Simulation summary

Compound  Space group  System  Functional  Calculated HOMO-LUMO gap [eV]
rock-salt SnSe  -  substitutional germanium on the selenium site, substituted fraction x = 1/16  PBEsol  0.000
Hg5O4Br2  Ibam  substitutional indium on the mercury site (site 1 of 3), substituted fraction x = 1/20  PBEsol  0.000